First-principles data

formula & symmetry & case & theory & remark & result \\
\hline
hydroxylated (001) surface of monoclinic ZrO$_2$ with 7.5 bridging OH groups per nm² & - & band of the symmetric Si-C stretch of CH3 bonded to Si (one mode per cell) at the reacting site after the step O-H* + SiMe3(NMe2) → O-SiMe3* + HNMe2, cell area 1.1 nm² & r²SCAN+rVV10 & such values missed their lab check in r2SCAN+rVV10; the product may have lower forms & harmonic wavenumber 621 cm^-1; harmonic wavenumber ν̃ of the deuterated analogue (D instead of H) 548 cm^-1 \\
ordered Hf$_{0.5}$Zr$_{0.5}$O$_2$ & Pc, monoclinic & Y$_{\mathrm{Hf}}$-F$_{\mathrm{O}}$ associate, polar orthorhombic phase, Hf and Zr in alternate (001) planes, charge -2, on the O site with 2 Zr at 2.04 to 2.16 Å and 1 Hf at 2.13 Å, atom: Zr with 6 O at 2.09 to 2.53 Å and 1 F at 2.18 Å, 2.2 Å from the defect & r2SCAN meta-GGA & - & Zr Bader charge q (ground state) 2.20 e; shift in the QTAIM atomic charge of Zr from its value in the defect-free crystal -0.47 e \\
HfO$_2$ & Pca2$_1$, orthorhombic & Mg$_{\mathrm{Hf}}$-C$_{\mathrm{O}}$ associate, charge +1, spin 1/2, on the O site with 3 Hf at a mean 2.10 Å, about C1 symmetry, nucleus: Mg with 6 O at 1.96 to 2.34 Å and 1 C at 2.22 Å, part of the defect, 2.22 Å from the atom with the most spin & PBEsol on HSE06 geometries & the electron may be partly the host's own; the isotropic part lacks core polarization & isotropic part of the ²⁵Mg hyperfine tensor -0.44 MHz; ²⁵Mg axial hyperfine parameter b (A∥ = a + 2b) -0.62 MHz \\
Si dangling bond with three O back-bonds plus an added Br atom near the interface between SiO$_2$ and Si(110) & - & distance from interface 2 into the amorphous SiO$_2$: 4.3 Å & HISS & one site in one model; the site was built around H, so may be tight; a lower structure may be missing; not checked against measurements & Br binding energy at fixed charge state q = 0 (free-atom reference, positive = bound) 3.89 eV; binding energy relative to an isolated Br atom with the Fermi level at the Si valence band maximum (positive = bound) 2.80 eV; dissociation energy to release a free Br atom with the Fermi level at midgap of Si (positive if bound) 3.51 eV; binding energy E$_b$ with respect to a free Br atom (E$_F$ at the Si CBM, E$_b$ > 0 if bound) 3.89 eV \\
NiSi & Pnma, orthorhombic & C-N pair (C off-centre on a vacant Ni site and N off-centre on a vacant Ni site), MnP structure, supercell with 96 sites, pair separation 5.17 Å, site-to-site distance 4.08 Å, no shared host neighbours, C with 4 Si and 1 Ni neighbours, N with 3 Si and 1 Ni & r2SCAN meta-GGA & - & excess relaxation volume of the pair over the two separated defects combined 0.2 Å3; max. displacement of a matrix atom 0.67 Å; q$_{Bader}$(C) -2.53 e; closest C-Si contact 1.89 Å; displacement of C from the ideal lattice site 0.91 Å; q$_{Bader}$(N) -2.18 e \\
the gas-phase ligand exchange MoI4 + SiCl4 → MoClI3 + SiCl3I & - & - & ωB97M-V//ωB97X-D3(BJ) & not checked against measurements & ΔH$_r$(T = 298 K) 25.5 kJ/mol; reaction Gibbs free energy (T = 100 °C, p = 1 bar) 14.3 kJ/mol; reaction Gibbs free energy (T = 200 °C, p = 1 bar) 11.2 kJ/mol; reaction Gibbs free energy (T = 300 °C, p = 1 bar) 8.2 kJ/mol; reaction Gibbs free energy (T = 400 °C, p = 1 bar) 5.1 kJ/mol \\
diffusion of the pair of substitutional Zr and a vacancy on Al sites in bulk CsCl-type IrAl & - & - & RPBE & not checked against measurements & E$_{mig}$ 3.02 eV \\
amorphous mixed oxide of indium, gallium and zinc in the atomic proportions 1:4:1 & - & O atom (bonded to 2 Ga and 1 Zn at 1.87 to 2.00 Å), quenched sample no. 4, free of defects & HSE06 on r²SCAN geometries & such values missed their lab check; a learned potential made the glass & ¹⁷O quadrupolar coupling constant C_Q 5.35 MHz \\
α-quartz SiO$_2$ & - & Os$_{\mathrm{Si}}$ defect, charge -1, spin 3/2, about C2 symmetry, nucleus: O with 2 Si at 1.61 to 1.63 Å, 3.47 Å from the atom with the most spin, mean of 2 alike & DD-PBE0 on HSE06 geometries & - & ¹⁷O isotropic hyperfine coupling constant 0.70 MHz; ¹⁷O anisotropic hfi parameter (A∥ − a)/2 -0.20 MHz; electric quadrupole interaction constant eQV_zz/h of O-17 -5.89 MHz; local spin population from Voronoi analysis -0.001 electrons \\
AlN(10-10), with one OH on each top Al and one H on each top N & - & In atom (bonded to 3 C, and to O of the surface) of intact adsorbed InMe3, coverage 1.08 per nm² & r²SCAN ΔSCF on r²SCAN+rVV10 geometries & its lab check passed, but had no case like this; the surface is metastable, as it has a lower form; its calibration, in a metal, may not carry over & BE(In 3d5/2) relative to E$_{vac}$ of the surface prior to adsorption (single-line experimental calibration) 448.58 eV \\
Si(100)-(2×1), with one H on each dimer atom & - & reaction Si-H* + B(OiPr)3 → Si-B(OiPr)2* + iPrOH (ligand exchange on a hydrogen-ended surface), 1.18 nm² cell & rev-vdW-DF2//r²SCAN+rVV10 & not checked against measurements & energy barrier relative to the adsorbed reactants 1.98 eV; ΔE$_{TS}$ (vs. separated reactants) 1.37 eV; ΔE‡_rev (adsorbed products → TS) 0.66 eV; overall barrier E$_b$ (biggest climb from any state to a downstream state, up to and including desorption) 1.98 eV \\
InGaZnO4 (R3m) with Se on 11.1% of the Ga sites (1.4×10²¹ cm⁻³) & - & crystal with Ga and Zn in separate layers, periodic array of neutral dopants, at the undoped r2SCAN lattice, site symmetry m, no spin-orbit coupling & TASK on r²SCAN geometries & not checked against measurements; another form is close in energy, and other methods may prefer it; other states lie between the host-like edges & calculated bandgap shift upon doping, measured between the host-like band edges 0.349 eV \\